Computed values

Crystal & Case & Functional & d$_{min}$(Re–Ge), q = +1 [Å] & Distance of the Re atom from the lattice site, charge +1 [Å] & d$_{min}$(Re–Ge), q = 0 [Å] & Distance of the Re atom from the lattice site, charge 0 [Å] \\
\hline
zinc-blende Ge$_{0.5}$Si$_{0.5}$ & point defect Re$_{\mathrm{Si}}$ & r2SCAN meta-GGA & 2.46 & 0.11 & 2.42 & 0.09 \\